Computed values

Cu3Au-type VIr₃, Mn substituting for vanadium (Mn_V), on 1 of 8 sublattice sites by DFT-PBEsol => density of states N(E) averaged over approximately EF ± 0.4 eV 0.676 states/eV per atom, spin polarization near EF 14.12 %, net magnetic moment of the simulation cell (spin only) 3.209 μ_B, max. atomic spin moment ms 2.938 μ_B
SrZn₃Ga₂ (space group P6/mmm), neutral vacancy on the Zn sublattice (V_Zn), 36-site supercell, all Δμ = 0 relative to the elemental phases by r2SCAN+SOC (remark: doubtful: it includes the strain energy of another functional's geometry) => defect formation energy 0.57 eV
Li₂HgHF₆ (space group C2/m), neutral vacancy on the Li sublattice (V_Li), calculated in a cell of 30 atoms by DFT-r2SCAN => density of states N(E) averaged over approximately EF ± 0.4 eV 0.239 states/eV per atom
Ir₃Co₄ (space group R3̄m), (112̄0) surface plane, d_slab = 5.2 Å by DFT (LDA) => computed energy gap 0.00 eV